First-principles data

compound & system & method & shortest F-Au distance from the solute [Å] & Bader charge of the F solute [e] & Voronoi volume of the F solute [Å³] \\
\hline
F-doped Au Σ5 (310)[001] symmetric tilt grain boundary (fcc) & solute at its minimum-energy site, area per solute 0.54 nm² & r²SCAN & 2.24 & -0.69 & 17.0 \\